DFT results

PBE run on chalcopyrite CuInS2 (I-42d, No. 122), cadmium substituting for indium, substituted fraction x = 1/8 finished: calculated gap between filled and empty levels = 0.000 eV
r2SCAN run on MnAu4 (I4/m, No. 87) finished: magnetic moment = 0.9 μB per atom; vs measured: saturation moment per atom = 0.83 μB (Ni4Mo type, extrapolated to 0 K)